Simulation summary

Task: estimate the r2SCAN+U result for TiVO₃ [No. 155].
Answer: volume 10.4 Å³ per atom

Task: estimate the r2SCAN result for beta1-V₂H.
Answer: energy of formation -0.17 eV per atom

Task: estimate the r2SCAN+rVV10 result for K₂GeSb₂ [No. 72].
Answer: density 3.60 g/cm³, energy above competing phases 60 meV/atom and cohesive energy 2.69 eV/atom

Q: What does r2SCAN give for Sb₄Si₃O₁₂ [No. 5]?
A: The energy of formation is -2.10 eV per atom.

Q: What does r2SCAN give for Fe₄NiPt [No. 156]?
A: The energy of formation is -0.10 eV per atom.

Task: estimate the r2SCAN result for MnIr₃Al₂ [No. 164].
Answer: volume 13.6 Å³ per atom

Task: estimate the r2SCAN result for CdAl₂S₄ [No. 7].
Answer: bulk modulus 39 GPa
Experimentally, CdAl2S4 (defect chalcopyrite, I-4) has a bulk modulus of 44.6 GPa (second-order Birch-Murnaghan fit, high-pressure X-ray diffraction).

Q: What does r2SCAN give for Bi3Ir8Sb5Se6S2 [P1]?
A: The volume is 20.6 Å³ per atom.